A (101) thin film of RuNb$_8$ (slab thickness ca. 9 Å, Miller indices {310} in the underlying cubic lattice, Ta substitution at the outermost Nb positions) was studied in r2SCAN, where its theoretical band gap equals 0.00 eV.
Within HSE06, the (110) surface of TlCuHfS3 (Cmcm) (3.5 Å film) is found to have a theoretical band gap of 1.15 eV.